step BI* + H* → HI* + B* on the (321) facet of Mo / optB88-vdW//rev-vdW-DF2 (remark: the same calculation in rev-vdW-DF2 missed its lab check; only an estimate, as no saddle converged; the top lies below the separated reactants or products) / activation barrier from the separately adsorbed reactants 0.51 eV
monoclinic zirconia, Ge_Zr center, charge +1, spin 1/2, about C1 symmetry, nucleus: Ge with 6 O at 1.85 to 2.18 Å, part of the defect, 2.88 Å from the atom with the most spin / PBEsol on HSE06 geometries / quadrupole coupling eQVzz/h of ⁷³Ge -20.8 MHz / net spin on the atom (in its Voronoi cell) -0.002 electrons